DFT results

ordered Hf0.5Zr0.5O2 [P-4m2] / DFT (LDA) (remark: doubtful) / hole mass (harmonic mean over directions): 1.233 m_e
GeF2 [Pnma] / rev-vdW-DF2 / mean electron effective mass: 1.00 electron masses